AlN (wurtzite), La content 16.7% of cation sites, (0001) film, in-plane biaxial strain -1%, a single quasi-random Al40La8N48 configuration; r2SCAN+rVV10 (remark: this method missed its lab check); ε∞ perpendicular to c: 5.13; electronic contribution-only relative permittivity ε∞,33, 3 ∥ c: 5.27
Li-In co-doped wurtzite ZnO with 8.33% Li and 8.33% In on the cation sites, zero stress, one Zn40Li4In4O48 special quasirandom structure (SQS); hybrid DFT (HSE06) (remark: the same calculation in r2SCAN+rVV10 missed its lab check); ε∞ perpendicular to c: 3.72; electronic contribution-only relative permittivity ε∞,33, 3 ∥ c: 3.78